DFT results

Q: What does GGA-PBE give for chromium disilicide in C2/c?
A: The formation energy is -0.36 eV atom⁻¹.
In the lab, CrSi2 (P6222) shows a formation enthalpy of -23 kcal/mol (298 K).

Q: What does GGA-PBE give for HoIr2B2 in Fddd?
A: The formation energy is -0.73 eV atom⁻¹.

Q: What does GGA-PBE give for RbGd2F7 in R-3m?
A: The formation energy is -3.79 eV atom⁻¹.

Task: estimate the r2SCAN+rVV10 result for rubidium cobalt iodide (Rb₂CoI₄) in P2₁/m.
Answer: formation energy -1.12 eV atom⁻¹